Simulation summary

With HSE, we obtain for N at a substitutional site complexed with Zn at a substitutional site in diamond cubic silicon (Fd$\bar{3}$m) (charge 0, spin 1/2, about Cs symmetry, nucleus: Si with 3 Si at 2.32 to 2.36 Å and 1 Zn at 2.48 Å, with the most spin, mean of 2 alike) (remark: the isotropic part lacks core polarization) an A$_{iso}$(²⁹Si) of -82.0 MHz and a b(²⁹Si) (A∥ = a + 2b) of -24.1 MHz.